{"formula": "Al3 As1 Bi4 In2", "sg": "R3m, No. 160", "case": "lattice parameters set to In2Al3AsSb4 values", "xc": "HSE", "calculated band gap [eV]": 0.00}